First-principles data

| compound | symmetry | case | method | remark | γ_surf [J/m2] | measured |
|---|---|---|---|---|---|---|
| NaCl-type ScP(001) slab | - | 10.6 Å thin film | GGA-PBE | - | 0.7 | - |
| RuFe2 | Fmmm | (100) surface, 7.2 Å film | GGA-PBEsol | doubtful: it includes the strain energy of another functional's geometry | 3.1 | - |
| alpha-quartz GeO2 | P3221 | (0001) surface, 7.6 Å film | PBE+D3 | - | 1.1 | - |
| CuAl3(010) slab | C2/m, #12 | 5.6 Å thin film | PET-OMAD-S (machine-learned potential) | - | 1.1 | - |
| orthorhombic Bi2Se3 | Pnma | (001) surface, 11.4 Å film | GGA-PBE | - | 0.2 | - |
| ordered Mg0.5Zn0.5O(11-20) slab | P3m1, #156 | 6.6 Å thin film | rigid-ion Morse (force field) | - | 1.3 | - |
| δ-TiN(001) slab | - | 10.5 Å thin film | GGA-PBE | doubtful: it includes the strain energy of another functional's geometry | 1.2 | - |
| ordered In0.8Ga0.2Te(100) slab | C2/m, #12 | 18.6 Å thin film | r²SCAN | doubtful: it includes the strain energy of another functional's geometry | 0.3 | - |
| SrCa5 | C2/m | (100) surface, 6.5 Å film | GGA-PBEsol | doubtful: it includes the strain energy of another functional's geometry | 0.6 | - |
| SrAl2Si2 | P-3m1 | (11-20) surface, 4.2 Å film | GGA-PBEsol | - | 0.9 | - |
| LuInO3(100) slab | C2/m, #12 | 5.8 Å thin film | PBE+D4 | doubtful: it includes the strain energy of another functional's geometry | 1.1 | - |
| AlBN2 | P3m1 | (11-20) surface, 5.7 Å film | r²SCAN | - | 0.2 | - |
| TiTaCo2Si2(100) slab | Pmn2_1, #31 | 5.5 Å thin film | GGA-PBE | doubtful: it includes the strain energy of another functional's geometry | 2.7 | - |
| PdNiGe2(100) slab | Pmn2_1, #31 | 7.0 Å thin film | MACE-MPA-0 (machine-learned potential) | - | 1.1 | - |
| stolzite (PbWO4) | - | (001) facet, 11.9 Å thin film | WC | - | 0.3 | - |
| bcc Nb(001) slab | - | 8.2 Å thin film | GGA-PBE | doubtful: it includes the strain energy of another functional's geometry | 2.3 | Nb (Im-3m): mean surface energy 2.1 J/m² (high temperature, near melting point) |